Simulation summary

CaMgIn4O8 (No. 6)
functional: DFT-LDA
remark: doubtful: it includes the strain energy of another functional's geometry
energy of mixing from CaIn2O4 and MgIn2O4 in the P21/m structure: 44.25 meV/atom